When the nitrogen-oxygen pair ($\mathrm{N_{As}}$–$\mathrm{O_{As}}$) in gallium(III) arsenide (charge 0, spin 1/2, about Cs symmetry, nucleus: Ga with 1 N at 2.03 Å and 3 As at 2.48 to 2.50 Å, 3.38 Å from the atom with the most spin) is calculated with HSE06 (remark: this charge is never the stable one; the isotropic part lacks core polarization), the smallest-magnitude principal value of the ⁶⁹Ga hyperfine tensor is 75.6 MHz, the gallium-69 hyperfine parameter along the principal axis of second-strongest coupling is 77.0 MHz and the largest-magnitude principal value of the ⁶⁹Ga hyperfine tensor is 89.8 MHz. When the aluminum-hydrogen pair ($\mathrm{Al_{Hf}}$–$\mathrm{H_{i}}$) in orthorhombic hafnium dioxide in Pca2$_1$, no. 29 (charge -1, spin 1/2, about C1 symmetry, nucleus: Hf with 7 O at 2.05 to 2.23 Å, 3.44 Å from the atom with the most spin) is calculated with DD-PBE0 on HSE06 geometries (remark: this charge is never the stable one; the electron may be partly the host's own), the N↑ − N↓ in the atom's Voronoi cell is 0.019 electrons. When the silicon-tellurium pair ($\mathrm{Si_{Ga}}$–$\mathrm{Te_{P}}$) in gallium(III) phosphide (charge +1, spin 1/2, about C3v symmetry, nucleus: Te with 3 Ga at 2.64 Å and 1 Si at 2.87 Å, part of the defect, 2.87 Å from the atom with the most spin) is calculated with PBEsol on HSE06 geometries (remark: this charge is never the stable one), the N↑ − N↓ in the atom's Voronoi cell is 0.031 electrons. We ran HSE06 on r²SCAN geometries on interstitial Ir in amorphous GeO$_2$ (in charge state 0, mean value across supercells) (remark: not checked against measurements; a learned potential made the glass) and found that its migration barrier over 10 Å from the lowest-energy site is 2.15 eV.